Computed values

When Sr3Ni3Ga4 (space group No. 160) is calculated with r²SCAN+rVV10 (remark: doubtful: it includes the strain energy of another functional's geometry), the formation energy per atom is -0.5 eV per atom.

We ran DFT (PBEsol) on the (10-10) Mg4Rh2PtAu surface (space group No. 166) (d_slab = 3.8 Å) and found that its E_surf is 1.7 J/m2.